When the gas-phase protolysis Pt(CH3)2CpI + HI → Pt(CH3)CpI2 + CH4 is calculated with transition-state theory with Eckart tunneling on ωB97M-V//ωB97X-D3(BJ) (remark: this method missed its lab check on rates), the log₁₀ of the rate coefficient in cm³ molecule⁻¹ s⁻¹ at 100 °C in the high-pressure limit is -29.7, the log₁₀ of the rate coefficient in cm³ molecule⁻¹ s⁻¹ at 200 °C in the high-pressure limit is -26.4, the log₁₀ of the rate coefficient in cm³ molecule⁻¹ s⁻¹ at 300 °C in the high-pressure limit is -24.1 and the log₁₀ of the rate coefficient in cm³ molecule⁻¹ s⁻¹ at 400 °C in the high-pressure limit is -22.6. We ran LDA on r2SCAN+rVV10 geometries on a freestanding (101)-oriented tetragonal Hf0.5Zr0.5O2 (P42/nmc) thin film with a thickness of 6 cation layers (indexed on a 3.6 × 3.6 × 5.2 Å cell, Hf and Zr in alternate planes, 1×2 cell, bare, doped with 2 Y for Hf and 1 O vacancy per 90 Å² cell, dopants in the middle layers) (remark: not checked against measurements) and found that its solution energy relative to bixbyite Y2O3 and monoclinic HfO2 is -0.128 eV per Y.